zinc-blende ZnSe (F-43m), Fe on Zn's site, net spin 5 μB at charge +1 and 4 μB at charge 0 by DD-r2SCAN (remark: such barriers missed their lab check, and real ones can be far lower) => classical capture barrier from the configuration-coordinate curves (hole capture at charge 0) 0.11 eV, Marcus capture barrier (hole capture at charge 0) 0.10 eV
pristine InAs(110), etch step HF(g) → F (on 1 In) + H (on 1 As) (HF splitting its H-F bond, starting over In and As), A_cell = 1.57 nm² by r2SCAN+rVV10 (remark: charges from the smooth valence density) => total Bader charge of the atoms that came from the gas (at the transition state) -0.52 e, total Bader charge of the atoms that came from the gas (with the products adsorbed) -0.92 e
silicon carbide (F-43m, no. 216), N_Si at the Si core of the 90° Shockley partial dislocation, Burgers vector 1/6⟨112⟩, line along ⟨110⟩, glide plane (111), core structure: glide set, with the double-period reconstruction, one defect per 12.3 Å of line by HSE06 on r2SCAN geometries (remark: not checked against measurements) => most stable charge state (at the core, Fermi level at mid-gap) 1 e, most stable charge state (in the bulk, Fermi level at mid-gap) 1 e, transition level above the bulk valence band (+1/0, at the core) 1.20 eV, transition level above the bulk valence band (0/-1, at the core) 1.94 eV, transition level above the bulk valence band (+1/0, in the bulk) 1.86 eV, transition level above the bulk valence band (0/-1, in the bulk) 2.19 eV
the aqueous cleavage of the Si-O bond of SiF3-OH by H2PO4⁻, 3 further explicit waters, etchant at 1 mol/L, associative path by LC-ωPBE-D3(BJ)/SMD//B3LYP-D4 (remark: this method missed its lab check; in ωB97M-V/SMD it lies below a neighboring minimum, so is no barrier from that side) => Gibbs energy of the second transition state relative to the separated reactants (H transfer, 25 °C) 1.2 kJ/mol
amorphous indium gallium zinc oxide with an atomic ratio of In:Ga:Zn = 1:3:6, O atom (bonded to 1 Ga and 3 Zn; 3.34 Å from the defect) at an O vacancy (charge +2; the missing O was bonded to 2 Ga and 2 Zn; nearest metals Zn at 2.1 Å, Ga at 2.5 Å, Zn at 2.5 Å, Ga at 3.3 Å and Ga at 3.3 Å) by LAK on r2SCAN geometries (remark: such values missed their lab check; a learned potential made the glass; includes a lasting rearrangement of the glass) => quadrupole coupling C_Q of ¹⁷O -1.92 MHz
Ni-terminated δ-Ni2Si(100) slab with O in a subsurface interstitial position, b<a<c axes, O at 1.9 atoms per nm², lowest-energy site in the 0–2.15 Å depth range by rev-vdW-DF2 (remark: a whole plane shifted sideways, so it may depend on the slab's size) => height of O above the clean surface's top atoms -2.16 Å, distance from O to the nearest Si 1.77 Å, distance from O to the nearest Ni 2.01 Å, Bader charge of O -1.47 e
reaction Rh(C2H4)2(Cp)* → Rh(C2H4)2* + (Cp)* on Rh(111) precovered with 7.6 CO per nm², slab cell with a surface area of 1.57 nm² by RPBE//rev-vdW-DF2 (remark: the clean surface's value is doubtful; DFT didn't follow the whole path) => energy of the transition state less that on the clean surface, both relative to the gas 0.26 eV
fluorine at the Σ5 (310)[001] symmetric tilt grain boundary in fcc gold, 1 solute atom per 0.54 nm² by r²SCAN (remark: only its sign was checked against measurements) => Rice-Wang change in the work of separation per solute atom (negative if embrittling) (solute at its most stable site on either fracture surface) -0.90 eV, change in the work of separation per area (solute at its most stable site on either fracture surface) -0.27 J/m²
WO3 glass, reaction W-O + NH3 → W-NH2 + H-O of one molecule with one W-O bond, at a representative 1.69 Å bond between W and O, attacked W bonded to 6 O, the O that leaves bonded to 1 W by r2SCAN+rVV10 (remark: not checked against measurements; a learned potential made the glass; other bonds change too; its cells are open ones, with large voids; the search is unsure in glasses with a metal) => energy of the molecule beside the bond before it reacts (relative to the free gas and the empty glass) -1.35 eV
amorphous indium gallium zinc oxide with an atomic ratio of In:Ga:Zn = 4:2:3, O atom (neighbours Ga at 1.87 Å (which has 4 O), Ga at 1.88 Å (2 O), Zn at 1.98 Å (4 O); 2.81 Å from the defect) at an O vacancy with one H 2.8 Å away (charge 0; as H on metal; the missing O was bonded to 2 In and 1 Ga; the metals nearest to the vacant site are Ga at 1.8 Å, Ga at 2.3 Å, In at 2.4 Å, Zn at 2.5 Å and In at 2.9 Å) by r²SCAN (remark: not checked against measurements; a learned potential made the glass; it may ionize in a larger cell; this form is never the stable one in HSE06) => isotropic ¹⁷O hyperfine coupling -57.1 MHz, principal ¹⁷O hyperfine value (smallest in size) -48.0 MHz, principal ¹⁷O hyperfine value (middle in size) -48.5 MHz, principal ¹⁷O hyperfine value (largest in size) -74.9 MHz
sphalerite-type AlN with Sr and Sn occupying 8.33% and 8.33% of the cation sublattice, respectively, zero external stress, random alloy modelled by one Al40Sr4Sn4N48 SQS by r2SCAN+rVV10 => volume per cation site 22.81 Å³
Q³ α-cristobalite SiO2(101) surface (4.9 SiOH nm⁻²), band of the antisymmetric Si-C stretch of CH3 bonded to Si (mixed with the rock of CH3 bonded to Si; skeletal bend at Si bonded to two C, N and O; one mode per cell) at the reacting site after the step O-H* + SiMe3(NC4H8) → O-SiMe2(NC4H8)* + CH4, 1.6 nm² per periodic cell by rev-vdW-DF2 (remark: not checked against measurements; the product may have lower forms) => infrared intensity (per cell, field normal to the surface) 1.7 km/mol